Simulation summary

[DFT-r2SCAN] Ba2TaO3N (space group Pnma, no. 62): mean atomic volume = 19.4 Å3/atom
[r2SCAN+U] BiCrO4 (space group I41/a): mean atomic volume = 12.6 Å3/atom
[r2SCAN+rVV10] Bi2Mn3Se6 (space group C222, no. 21): mean atomic volume = 27.0 Å3/atom
[DFT-r2SCAN] Gd3Pd3Sb2As (space group P3m1, no. 156): mean atomic volume = 23.4 Å3/atom